Computed values

When a shorted capacitor of (0001)-oriented wurtzite-type Al0.67Sc0.33N with (001)-oriented, IrO2-terminated SrIrO3 electrodes (8 cation planes thick, ordered alloy with zigzag chains of the rarer cation, cubic perovskite SrIrO3 strained to fit the film, single domain, polarity named as it started, at the interface that the polarization points away from) is calculated with r2SCAN+rVV10 (remark: not checked against measurements; the electrode is strained by up to 5.1%; the film didn't stay uniform, so its phase and any polarization are only the starting ones; an electrode reconstructed; an interface reacted; the film reconstructed here), the areal density of contacts from the film's Sc to the electrode's Sr is 3.6 per nm², the shortest length of contacts from the film's Sc to the electrode's Sr is 3.23 Å and the mean length of contacts from the film's Sc to the electrode's Sr is 3.91 Å.